{"compound": "Ba4 Br2 Te3", "space_group": "C2/m", "method": "r2SCAN+rVV10", "hole mass (along b) [m_e]": 0.69, "hole mass (along a) [m_e]": 1.4}